DFT results

PBE predicts that a (10-10)-oriented wurtzite ZnSe surface (10.4 Å slab) (remark: doubtful: it includes the strain energy of another functional's geometry) has a γ_surf of 0.34 J m-2. Measurements on ZnSe (F-43m) find a surface energy of 0.6 J/m² ((110) face, fracture energy, fracture experiments). LDA predicts that a (110)-oriented Co2Cu2Al surface (Imm2) (4.1 Å slab) (remark: doubtful: it includes the strain energy of another functional's geometry) has a γ_surf of 2.25 J m-2.